Computed values

Within DFT-r2SCAN, Cd2BeSeTe2 (Imm2) is found to have a calculated smallest direct gap of 1.337 eV. Within optB88-vdW, the (10-10) surface of Ba2MgF6 (P-3m1) (19.9 Å film) is found to have a calculated smallest direct gap of 5.071 eV. A neutral Ru-on-Mg antisite defect in RuMgO4 (Pnc2) (24-atom supercell, referenced to the pure elements) was studied in TM (remark: doubtful: it includes the strain energy of another functional's geometry), where its formation energy equals 2.21 eV. Substitutional vanadium on the Pt site in Cu3Pt (Pm-3m) (1 out of 8) was studied in DFT-PBEsol, where its substitution energy equals 1.45 eV. NbHoBa2O6 (Fm-3m) was studied in DFT-HSE06, where its calculated widest gap near the Fermi level equals 4.529 eV, its calculated gap between filled and empty levels equals 4.529 eV and its largest spin moment on one atom equals 3.935 μB. HfTiPd4O12 (C2/m) was studied in DFT (LDA) (remark: doubtful: it includes the strain energy of another functional's geometry), where its formation energy equals -1.59 eV per atom. Within DFT-PBEsol, a neutral missing Cu atom (next to 7 Al and 3 Cu) in Al7Cu5Zr (C2) (26-atom supercell, referenced to the pure elements) is found to have a formation energy of 1.02 eV. Cu3AsTe4 (Pmn2_1) was studied in BEEF-vdW (remark: doubtful: it includes the strain energy of another functional's geometry), where its formation energy equals -0.01 eV per atom. A (100) slab of Ga2Pd2Ba3 (Immm) (6.5 Å thick film) was studied in DFT-r2SCAN, where its mean distance to the nearest neighbour equals 2.861 Å, its distance between the film's outermost nuclei equals 4.655 Å and its shortest distance between two atoms equals 2.420 Å. A neutral La-on-Au antisite defect in Au2Rh7La3 (C2/m) (36-atom supercell, referenced to the pure elements) was studied in PET-OMat-S (machine-learned potential), where its formation energy equals -0.12 eV. Within vdW-DF-cx, substitutional Pb on the Ta site in SnTa2 (I4/mmm) (1 out of 18) (remark: doubtful: it includes the strain energy of another functional's geometry) is found to have a substitution energy of 2.44 eV. Within DFT-HSE06, a neutral missing Ti atom in TiCsTe2 (C2/c) (32-atom supercell, referenced to the pure elements) (remark: doubtful: it includes the strain energy of another functional's geometry) is found to have a formation energy of 2.98 eV.